crystal; space group; functional; result
Ag1 Au3 Cs6 I2; C2; HSE06 hybrid DFT; "density 4.320 g/cm³; mean distance to the nearest neighbour 3.772 Å; lattice constant a 9.382 Å; lattice constant b 16.24 Å; lattice constant c 9.370 Å; β of the conventional cell 109.6 °"
Mg2 Pb6 S1 Se2 Te5; P1; DFT (PBEsol); "density 7.476 g/cm³; mean distance to the nearest neighbour 2.890 Å; lattice constant a 7.550 Å; lattice constant b 8.734 Å; lattice constant c 8.744 Å; mean distance from S to its 6 nearest neighbours 2.926 Å"
Hf1 S8 Ti1 Zr2; C222; HSE06 hybrid DFT; "density 3.997 g/cm³; mean distance to the nearest neighbour 2.456 Å; lattice constant a 7.040 Å; lattice constant b 11.14 Å; lattice constant c 7.045 Å; mean distance from S to its 3 nearest neighbours 2.501 Å"
Ge2 K2 O7 Sr2; P-3; r2SCAN meta-GGA; "density 3.622 g/cm³; mean distance to the nearest neighbour 1.983 Å; lattice constant a 5.812 Å; lattice constant c 8.005 Å; mean distance from Sr to its 3 nearest neighbours 2.340 Å"